{"formula": "Ga₂O₃ with an amorphous structure", "case": "O atom (bonded to 3 Ga; 3.82 Å from the defect) at interstitial H (charge +1; as a hydroxyl; nearest metals Ga at 2.4 Å, Ga at 2.5 Å, Ga at 2.7 Å, Ga at 3.0 Å and Ga at 3.5 Å)", "xc": "HSE06 on r2SCAN geometries", "remark": "such values missed their lab check; a learned potential made the glass; includes a lasting rearrangement of the glass", "quadrupole coupling C_Q of ¹⁷O [MHz]": 3.66}
{"formula": "In-Ga-Zn oxide (amorphous, 2:3:1 metal atomic ratio)", "case": "O atom (bonded to 1 In and 2 Ga; 3.58 Å from the defect) at an O vacancy holding one H (charge -1; as H on metal; the missing O was bonded to 1 In and 2 Ga; nearest metals In at 1.8 Å, Ga at 1.8 Å, Ga at 2.4 Å, Zn at 2.8 Å and In at 2.9 Å)", "xc": "HSE06 on r2SCAN geometries", "remark": "such values missed their lab check; a learned potential made the glass; metals trap two of the electrons, and in HSE06 such forms are almost never as stable as charge +1", "quadrupole coupling C_Q of ¹⁷O [MHz]": 4.74}
{"formula": "amorphous In-Ga oxide (In:Ga = 2:1)", "case": "O atom (bonded to 3 Ga; 3.96 Å from the defect) at interstitial H (charge -1; as H on metal; nearest metals Ga at 1.6 Å, In at 2.5 Å, In at 2.8 Å, In at 3.0 Å and Ga at 3.2 Å)", "xc": "LAK on r2SCAN geometries", "remark": "such values missed their lab check; a learned potential made the glass; usually not the lowest form at this charge", "quadrupole coupling C_Q of ¹⁷O [MHz]": 5.01}
{"formula": "non-crystalline Ga-Zn oxide of metal composition Ga:Zn = 1:1", "case": "O atom (bonded to 2 Ga and 1 Zn; 3.25 Å from the defect) at an O vacancy (charge 0; the missing O was bonded to 1 Ga and 2 Zn; nearest metals Ga at 1.4 Å, Zn at 1.5 Å, Zn at 1.8 Å, Ga at 3.3 Å and Ga at 3.4 Å)", "xc": "LAK on r2SCAN geometries", "remark": "such values missed their lab check; a learned potential made the glass; the sign means little, as η is near 1", "quadrupole coupling C_Q of ¹⁷O [MHz]": 3.38}
{"formula": "In-Ga-Zn oxide (amorphous, 4:1:1 metal atomic ratio)", "case": "O atom (bonded to 3 In and 1 Zn; 3.98 Å from the defect) at interstitial H (charge +1; as a hydroxyl; nearest metals In at 2.5 Å, Zn at 2.5 Å, In at 2.6 Å, In at 2.8 Å and In at 3.0 Å)", "xc": "LAK on r2SCAN geometries", "remark": "such values missed their lab check; a learned potential made the glass", "quadrupole coupling C_Q of ¹⁷O [MHz]": -2.78}
{"formula": "non-crystalline Ga-Zn oxide of metal composition Ga:Zn = 2:1", "case": "O atom (bonded to 3 Ga and 1 Zn; 3.79 Å from the defect) at interstitial H (charge -1; as H on metal; nearest metals Ga at 1.7 Å, Ga at 1.8 Å, Zn at 2.7 Å, Zn at 3.0 Å and Ga at 3.1 Å)", "xc": "DFT-r2SCAN", "remark": "such values missed their lab check; a learned potential made the glass; usually not the lowest form at this charge; the sign means little, as η is near 1", "quadrupole coupling C_Q of ¹⁷O [MHz]": 3.86, "field-gradient asymmetry η": 0.96}
{"formula": "In-Ga-Zn oxide (amorphous, 4:2:3 metal atomic ratio)", "case": "O atom (bonded to 3 In and 1 Zn; 2.86 Å from the defect) at an O vacancy (charge 0; the missing O was bonded to 1 In, 1 Ga and 1 Zn; nearest metals Ga at 1.7 Å, Zn at 1.9 Å, In at 2.4 Å, Zn at 3.0 Å and Zn at 3.5 Å)", "xc": "LAK on r2SCAN geometries", "remark": "such values missed their lab check; a learned potential made the glass", "quadrupole coupling C_Q of ¹⁷O [MHz]": -2.02}
{"formula": "In-Ga-Zn oxide (amorphous, 2:1:2 metal atomic ratio)", "case": "O atom (bonded to 3 In and 1 Zn at 2.06 to 2.23 Å), quenched structure 5, no defects", "xc": "r2SCAN with semicore states", "remark": "such values missed their lab check; a learned potential made the glass", "quadrupole coupling C_Q of ¹⁷O [MHz]": -3.73}
{"formula": "amorphous In-Zn oxide (In:Zn = 1:5)", "case": "O atom (bonded to 4 Zn; 2.93 Å from the defect) at an O vacancy with one H 2.3 Å away (charge -1; as H on metal; the missing O was bonded to 1 In and 4 Zn; the metals nearest to the vacant site are Zn at 1.5 Å, Zn at 1.7 Å, Zn at 2.0 Å, Zn at 2.4 Å and In at 2.4 Å)", "xc": "LAK on r2SCAN geometries", "remark": "such values missed their lab check; a learned potential made the glass; it may ionize in a larger cell; metals trap two of the electrons, and in HSE06 such forms are almost never as stable as charge +1; the sign means little, as η is near 1", "quadrupole coupling C_Q of ¹⁷O [MHz]": -2.82}
{"formula": "non-crystalline Ga-Zn oxide of metal composition Ga:Zn = 1:5", "case": "O atom (bonded to 4 Zn; 2.85 Å from the defect) at an O vacancy holding one H (charge +1; as H on metal; the missing O was bonded to 5 Zn; nearest metals Zn at 2.1 Å, Zn at 2.1 Å, Zn at 2.4 Å, Zn at 2.4 Å and Zn at 2.8 Å)", "xc": "HSE06 on r2SCAN geometries", "remark": "such values missed their lab check; a learned potential made the glass; the sign means little, as η is near 1", "quadrupole coupling C_Q of ¹⁷O [MHz]": -2.89}
{"formula": "In-Ga-Zn oxide (amorphous, 3:1:2 metal atomic ratio)", "case": "O atom (bonded to 1 In, 1 Ga and 1 Zn; 3.18 Å from the defect) at an O vacancy holding one H (charge -1; as H on metal; the missing O was bonded to 1 In, 1 Ga and 2 Zn; nearest metals Ga at 2.0 Å, Zn at 2.1 Å, Zn at 2.1 Å, In at 2.5 Å and Ga at 3.3 Å)", "xc": "HSE06 on r2SCAN geometries", "remark": "such values missed their lab check; a learned potential made the glass; it may ionize in a larger cell; metals trap two of the electrons, and in HSE06 such forms are almost never as stable as charge +1", "quadrupole coupling C_Q of ¹⁷O [MHz]": 4.77}
{"formula": "non-crystalline In-Zn oxide of metal composition In:Zn = 2:1", "case": "O atom (bonded to 2 In and 2 Zn; 3.24 Å from the defect) at an O vacancy holding one H (charge -1; as H on metal; the missing O was bonded to 3 In; nearest metals In at 1.8 Å, In at 2.0 Å, In at 3.0 Å, In at 3.5 Å and Zn at 3.5 Å)", "xc": "LAK on r2SCAN geometries", "remark": "such values missed their lab check; a learned potential made the glass; it may ionize in a larger cell; metals trap two of the electrons, and in HSE06 such forms are almost never as stable as charge +1; includes a lasting rearrangement of the glass", "quadrupole coupling C_Q of ¹⁷O [MHz]": 2.12}
{"formula": "In-Ga-Zn oxide (amorphous, 1:4:1 metal atomic ratio)", "case": "O atom (bonded to 2 Ga and 1 Zn; 3.34 Å from the defect) at an O vacancy (charge 0; the missing O was bonded to 1 In, 1 Ga and 2 Zn; nearest metals Zn at 1.7 Å, In at 1.7 Å, Zn at 1.8 Å, Ga at 2.4 Å and Ga at 3.6 Å)", "xc": "DFT-r2SCAN", "remark": "such values missed their lab check; a learned potential made the glass; the sign means little, as η is near 1", "quadrupole coupling C_Q of ¹⁷O [MHz]": -3.65, "field-gradient asymmetry η": 0.92}
{"formula": "In-Ga-Zn oxide (amorphous, 2:1:3 metal atomic ratio)", "case": "O atom (bonded to 1 In and 3 Zn; 3.44 Å from the defect) at an O vacancy (charge +2; the missing O was bonded to 3 In and 1 Zn; nearest metals In at 2.2 Å, Zn at 2.4 Å, In at 2.4 Å, In at 2.5 Å and Zn at 2.8 Å)", "xc": "LAK on r2SCAN geometries", "remark": "such values missed their lab check; a learned potential made the glass", "quadrupole coupling C_Q of ¹⁷O [MHz]": 2.05}
{"formula": "non-crystalline In-Ga oxide of metal composition In:Ga = 1:1", "case": "O atom (bonded to 1 In and 2 Ga; 3.39 Å from the defect) at an O vacancy (charge +2; the missing O was bonded to 2 In and 1 Ga; nearest metals In at 2.3 Å, In at 2.4 Å, Ga at 3.3 Å, In at 3.4 Å and In at 3.6 Å)", "xc": "LAK on r2SCAN geometries", "remark": "such values missed their lab check; a learned potential made the glass", "quadrupole coupling C_Q of ¹⁷O [MHz]": 5.93}
{"formula": "amorphous In-Zn oxide (In:Zn = 1:2)", "case": "O atom (neighbours Zn at 2.00 Å (which has 3 O), In at 2.11 Å (6 O), In at 2.20 Å (6 O), Zn at 2.38 Å (4 O); 2.7 Å from the defect) at an O vacancy holding two H (charge 0; as two H on metals; the missing O was bonded to 2 In and 2 Zn; nearest metals In at 2.1 Å, Zn at 2.2 Å, Zn at 2.4 Å, In at 2.8 Å and Zn at 3.0 Å)", "xc": "LAK on r2SCAN geometries", "remark": "such values missed their lab check; a learned potential made the glass; includes a lasting rearrangement of the glass", "quadrupole coupling C_Q of ¹⁷O [MHz]": -2.32, "field-gradient asymmetry η": 0.65}
{"formula": "amorphous In-Zn oxide (In:Zn = 1:1)", "case": "O atom (bonded to 2 In and 2 Zn; 3.04 Å from the defect) at an O vacancy with one H 2.0 Å away (charge -1; as H on metal; the missing O was bonded to 3 In and 1 Zn; the metals nearest to the vacant site are Zn at 1.5 Å, In at 2.0 Å, In at 2.3 Å, In at 2.8 Å and In at 3.0 Å)", "xc": "LAK on r2SCAN geometries", "remark": "such values missed their lab check; a learned potential made the glass; it may ionize in a larger cell; metals trap two of the electrons, and in HSE06 such forms are almost never as stable as charge +1", "quadrupole coupling C_Q of ¹⁷O [MHz]": 2.65}
{"formula": "non-crystalline Ga-Zn oxide of metal composition Ga:Zn = 1:2", "case": "O atom (bonded to 1 Ga and 3 Zn at 1.92 to 2.06 Å), quenched structure 3, no defects", "xc": "r2SCAN with semicore states", "remark": "such values missed their lab check; a learned potential made the glass", "quadrupole coupling C_Q of ¹⁷O [MHz]": -1.97}
{"formula": "amorphous Ga-Zn oxide (Ga:Zn = 5:1)", "case": "O atom (bonded to 2 Ga and 1 Zn at 1.81 to 2.27 Å), defect-free, quenched sample 6", "xc": "r2SCAN with semicore states", "remark": "such values missed their lab check; a learned potential made the glass; the sign means little, as η is near 1", "quadrupole coupling C_Q of ¹⁷O [MHz]": -3.72}
{"formula": "amorphous In-Ga-Zn oxide (In:Ga:Zn = 1:2:1)", "case": "O atom (bonded to 1 In, 1 Ga and 1 Zn; 3.61 Å from the defect) at interstitial H (charge -1; as a hydroxyl; nearest metals Ga at 2.2 Å, Zn at 2.4 Å, Zn at 2.5 Å, Ga at 2.5 Å and Zn at 2.6 Å)", "xc": "HSE06 on r2SCAN geometries", "remark": "such values missed their lab check; a learned potential made the glass; metals trap two of the electrons, and in HSE06 such forms are almost never as stable as charge +1; includes a lasting rearrangement of the glass", "quadrupole coupling C_Q of ¹⁷O [MHz]": 5.65}
{"formula": "In-Ga-Zn oxide (amorphous, 3:2:1 metal atomic ratio)", "case": "O atom (bonded to 2 In, 1 Ga and 1 Zn; 2.48 Å from the defect) at an O vacancy with one H 2.3 Å away (charge -1; as H on metal; the missing O was bonded to 2 In and 2 Ga; the metals nearest to the vacant site are In at 1.8 Å, Ga at 2.2 Å, In at 2.4 Å, Ga at 2.4 Å and In at 2.8 Å)", "xc": "DFT-r2SCAN", "remark": "such values missed their lab check; a learned potential made the glass; metals trap two of the electrons, and in HSE06 such forms are almost never as stable as charge +1", "quadrupole coupling C_Q of ¹⁷O [MHz]": -3.17, "field-gradient asymmetry η": 0.17}
{"formula": "amorphous In-Ga-Zn oxide (In:Ga:Zn = 1:1:2)", "case": "O atom (bonded to 1 Ga and 2 Zn; to 1 Ga and 3 Zn without the defect; 1.80 Å from the defect) at an O vacancy holding two H (charge +2; as one H on metal and a hydroxyl; the missing O was bonded to 2 In and 2 Zn; nearest metals Zn at 1.9 Å, In at 2.2 Å, In at 2.5 Å, Zn at 2.6 Å and Ga at 3.3 Å)", "xc": "HSE06 on r2SCAN geometries", "remark": "such values missed their lab check; a learned potential made the glass", "quadrupole coupling C_Q of ¹⁷O [MHz]": 4.42}
{"formula": "In-Ga-Zn oxide (amorphous, 1:3:6 metal atomic ratio)", "case": "O atom (bonded to 1 In and 3 Zn; 2.98 Å from the defect) at two interstitial H from a split H2 (charge 0; as one H on metal and a hydroxyl; the metals nearest to either H are Zn at 1.7 Å, Zn at 1.8 Å, Ga at 2.3 Å, Zn at 2.5 Å and In at 2.7 Å)", "xc": "DFT-r2SCAN", "remark": "such values missed their lab check; a learned potential made the glass", "quadrupole coupling C_Q of ¹⁷O [MHz]": -2.44, "field-gradient asymmetry η": 0.72}
{"formula": "non-crystalline In-Zn oxide of metal composition In:Zn = 5:1", "case": "O atom (bonded to 4 In at 2.09 to 2.42 Å), quenched structure 4, no defects", "xc": "r2SCAN with semicore states", "remark": "such values missed their lab check; a learned potential made the glass; the sign means little, as η is near 1", "quadrupole coupling C_Q of ¹⁷O [MHz]": 2.80}